Cr$_5$O$_8$ (F-43m); r2SCAN; ΔH$_f$: -2.2 eV atom⁻¹
Sc$_2$NiIr (Fm-3m); r2SCAN; mean atomic volume: 16 Å3/atom